Simulation summary

Crystal, Case, Functional, Remark, Initial-state In 1s binding-energy shift (relative to its element's mean in the defect-free film) [eV], Initial-state In 1s binding-energy shift (relative to the same atom without the defect) [eV]
amorphous InGaZnO₄ with a low mass density of 5.24 g cm⁻³, "In atom (bonded to 6 O; 3.66 Å from the defect) at interstitial H (charge -1; as H on metal; nearest metals In at 1.8 Å, In at 1.9 Å, Zn at 2.6 Å, Ga at 2.8 Å and In at 3.4 Å)", DFT-r2SCAN, "not checked against measurements; a learned potential made the glass; usually not the lowest form at this charge; includes a lasting rearrangement of the glass; without the cell's charged background, about 0.2 eV higher per unit of positive charge; with the core hole its sign may differ", -0.36, 0.10
amorphous 2:1:1 indium-gallium-zinc oxide, "In atom (bonded to 6 O; to 5 O without the defect; 3.20 Å from the defect) at interstitial H (charge +1; as a hydroxyl; nearest metals Zn at 2.5 Å, In at 2.6 Å, In at 2.7 Å, In at 2.9 Å and In at 3.2 Å)", DFT-r2SCAN, "not checked against measurements; a learned potential made the glass; without the cell's charged background, about 0.2 eV higher per unit of positive charge; with the core hole its sign may differ", 0.05, 0.07
amorphous 10:1:1 indium-gallium-zinc oxide, "In atom (bonded to 6 O; 3.23 Å from the defect) at an O vacancy holding one H (charge -1; as H on metal; the missing O was bonded to 3 In and 1 Zn; nearest metals In at 1.7 Å, In at 2.0 Å, In at 2.3 Å, In at 3.5 Å and In at 3.9 Å)", DFT-r2SCAN, "not checked against measurements; a learned potential made the glass; it may ionize in a larger cell; metals trap two of the electrons, and in HSE06 such forms are almost never as stable as charge +1; without the cell's charged background, about 0.2 eV higher per unit of positive charge; with the core hole its sign may differ", -0.19, -0.02
amorphous In-Ga-Zn oxide (In:Ga:Zn = 2:1:2), "In atom (bonded to 5 O; 3.66 Å from the defect) at an O vacancy (charge 0; the missing O was bonded to 1 In, 1 Ga and 1 Zn; nearest metals Ga at 1.6 Å, Zn at 1.6 Å, In at 2.0 Å, In at 3.5 Å and Ga at 3.6 Å)", DFT-r2SCAN, not checked against measurements; a learned potential made the glass; with the core hole its sign may differ, 0.21, 0.01
amorphous In-Ga-Zn oxide (In:Ga:Zn = 5:1:3), "In atom (bonded to 6 O; 3.09 Å from the defect) at interstitial H (charge -1; as a hydroxyl; nearest metals Zn at 2.6 Å, In at 2.8 Å, In at 2.9 Å, In at 3.1 Å and In at 3.1 Å)", DFT-r2SCAN, "not checked against measurements; a learned potential made the glass; metals trap two of the electrons, and in HSE06 such forms are almost never as stable as charge +1; includes a lasting rearrangement of the glass; without the cell's charged background, about 0.2 eV higher per unit of positive charge; with the core hole its sign may differ", -0.32, -0.09
amorphous In-Ga-Zn oxide (In:Ga:Zn = 4:1:1), "In atom (bonded to 5 O; to 6 O without the defect; 2.53 Å from the defect) at an O vacancy (charge +2; the missing O was bonded to 2 In, 1 Ga and 1 Zn; nearest metals Ga at 2.3 Å, In at 2.3 Å, In at 2.5 Å, Zn at 2.7 Å and In at 3.6 Å)", DFT-r2SCAN, "not checked against measurements; a learned potential made the glass; includes a lasting rearrangement of the glass; without the cell's charged background, about 0.2 eV higher per unit of positive charge; with the core hole its sign may differ", 0.05, 0.20
amorphous 1:3:2 indium-gallium-zinc oxide, "In atom (bonded to 5 O; to 6 O without the defect; 3.96 Å from the defect) at an O vacancy (charge +2; the missing O was bonded to 1 In and 3 Ga; nearest metals Ga at 2.2 Å, In at 2.3 Å, Ga at 2.5 Å, Ga at 2.6 Å and Ga at 3.0 Å)", DFT-r2SCAN, "not checked against measurements; a learned potential made the glass; without the cell's charged background, about 0.2 eV higher per unit of positive charge; with the core hole its sign may differ", 0.45, 0.26
amorphous In-Ga oxide (In:Ga = 1:5), "In atom (bonded to 5 O; 2.63 Å from the defect) at interstitial H (charge -1; as a hydroxyl; nearest metals Ga at 2.4 Å, Ga at 2.4 Å, In at 2.5 Å, In at 2.6 Å and Ga at 3.0 Å)", DFT-r2SCAN, "not checked against measurements; a learned potential made the glass; metals trap two of the electrons, and in HSE06 such forms are almost never as stable as charge +1; without the cell's charged background, about 0.2 eV higher per unit of positive charge; with the core hole its sign may differ", 0.19, -0.15
"indium zinc oxide (amorphous, 2 In per 1 Zn)", "In atom (bonded to 5 O; to 6 O without the defect; 2.92 Å from the defect) at interstitial H (charge +1; as a hydroxyl; nearest metals In at 2.4 Å, In at 2.7 Å, In at 2.8 Å, In at 2.9 Å and In at 3.3 Å)", DFT-r2SCAN, "not checked against measurements; a learned potential made the glass; without the cell's charged background, about 0.2 eV higher per unit of positive charge; with the core hole its sign may differ", -0.16, 0.24
amorphous In₂O₃ (a-In₂O₃), "In atom (bonded to 5 O; 3.77 Å from the defect) at an O vacancy (charge +2; the missing O was bonded to 3 In; nearest metals In at 2.2 Å, In at 2.4 Å, In at 2.6 Å, In at 3.2 Å and In at 3.6 Å)", DFT-r2SCAN, "not checked against measurements; a learned potential made the glass; without the cell's charged background, about 0.2 eV higher per unit of positive charge; with the core hole its sign may differ", -0.10, -0.13
"indium zinc oxide (amorphous, 5 In per 1 Zn)", "In atom (bonded to 5 O; to 6 O without the defect; 2.75 Å from the defect) at interstitial H (charge +1; as a hydroxyl; nearest metals Zn at 2.2 Å, In at 2.5 Å, In at 2.5 Å, Zn at 2.7 Å and In at 2.8 Å)", DFT-r2SCAN, "not checked against measurements; a learned potential made the glass; without the cell's charged background, about 0.2 eV higher per unit of positive charge; with the core hole its sign may differ", -0.11, -0.03
"indium gallium oxide (amorphous, 3 In per 1 Ga)", "In atom (with a share of the trapped electrons; neighbours O at 2.11, 2.16 and 2.19 Å; nearest metal In at 2.77 Å; 4.14 Å from the defect) at interstitial H (charge -1; as a hydroxyl; nearest metals In at 2.4 Å, In at 2.5 Å, In at 2.6 Å, Ga at 2.9 Å and In at 2.9 Å)", DFT-r2SCAN, "not checked against measurements; a learned potential made the glass; it may ionize in a larger cell; metals trap two of the electrons, and in HSE06 such forms are almost never as stable as charge +1; without the cell's charged background, about 0.2 eV higher per unit of positive charge; with the core hole its sign may differ", 0.04, -0.15